DFT results

Within r2SCAN, a thin (100)-oriented layer of LaPtAuAl2 (thickness: approx. 9 Å, indexing: ordered cell, substitution: Cd for outermost Al) is found to have a theoretical band-gap energy of 0.00 eV.
ThAsS (101) (space group P4/nmm) (14.3 Å thick film) was studied in PBEsol, where its E_surf equals 0.99 J/m2.
Within HSE06, Pb3S2I2 (space group C2/m) is found to have a ΔHf of -0.67 eV per atom.
Within PBEsol, V3Ru3Ga2 (11-20) (space group R3m) (10.5 Å thick film) is found to have an electronic DOS in a window of about ±0.2 eV centered on the Fermi energy of 0.867 states/eV per atom.